Computed values

Nb2MoCo (P4/mmm), +3.6% uniaxial strain along [001]
functional: PBEsol
magnetization M: 0.3 Bohr magnetons per atom

tetragonal RhNiCu (P4mm)
functional: HISS
magnetization M: 0.7 Bohr magnetons per atom

tetragonal Mn₂IrGe (P4/mmm)
functional: HSE03
magnetization M: 2.0 Bohr magnetons per atom

trigonal Ba₃CaFe₂O₉ (P3̄m1)
functional: HSE06
magnetization M: 0.0 Bohr magnetons per atom

VSeBr (P21/m), at 6 GPa
functional: LDA
magnetization M: 0.7 Bohr magnetons per atom

cubic Sr₂YFeO₆ (Fm3̄m)
functional: WC
remark: not the ground state
magnetization M: 0.3 Bohr magnetons per atom

orthorhombic ordered LaCo₂Sb₀.₅As₁.₅ (Amm2)
functional: WC
magnetization M: 0.3 Bohr magnetons per atom

Hf2VSSe5 (P3m1)
functional: PBEsol+SOC
magnetization M: 0.1 Bohr magnetons per atom

rhombohedral Zr₂VIn₃ (R3̄m)
functional: WC
magnetization M: 0.2 Bohr magnetons per atom

orthorhombic ScV₃O₄Cl₄ (Fmm2)
functional: LDA
magnetization M: 0.5 Bohr magnetons per atom

tetragonal VTl₂F₄ (I4/mmm), +0.8% biaxial strain parallel to (001)
functional: AM05+U
magnetization M: 0.4 Bohr magnetons per atom

tetragonal MgMnNi₄Au₂N₂ (I4/mmm)
functional: r2SCAN+rVV10
remark: not the ground state
magnetization M: 0.4 Bohr magnetons per atom

trigonal VSnS₂Se₂ (P3̄m1)
functional: PBEsol+SOC
magnetization M: 0.2 Bohr magnetons per atom

tetragonal CaFeRuGe₂ (I4̄m2)
functional: r2SCAN+rVV10
magnetization M: 0.5 Bohr magnetons per atom

orthorhombic FeBi₂ (Pnnm)
functional: r2SCAN+rVV10
magnetization M: 0.7 Bohr magnetons per atom

Mn2Fe2HfZrSi4 (C222), +1.8% shear strain between [010] and [001]
functional: HSE06
magnetization M: 1.2 Bohr magnetons per atom

tetragonal Mn₂Bi (P4/nmm)
functional: LAK
remark: not the ground state
magnetization M: 2.6 Bohr magnetons per atom

tetragonal Pt₈NiAu (P4/m)
functional: r2SCAN
remark: doubtful
magnetization M: 0.2 Bohr magnetons per atom

orthorhombic Cs₂Pd₂CoS₄ (Fmmm)
functional: r2SCAN
magnetization M: 0.1 Bohr magnetons per atom

MnNi2O6 (P-31m)
functional: MGGAC
magnetization M: 0.3 Bohr magnetons per atom

tetragonal Pb₂MnO₂Cl₂ (I4/mmm)
functional: LDA
magnetization M: 0.7 Bohr magnetons per atom

cubic Mn₈CN (Fm3̄m)
functional: r2SCAN
magnetization M: 2.8 Bohr magnetons per atom

HfMnFe6Al4 (C2/m)
functional: r2SCAN
remark: doubtful: it relaxed to a cell whose proportions differ from the given one's by over 8%
magnetization M: 1.2 Bohr magnetons per atom

tetragonal RbCrSe₂ (I4̄m2)
functional: PBEsol+SOC
magnetization M: 0.8 Bohr magnetons per atom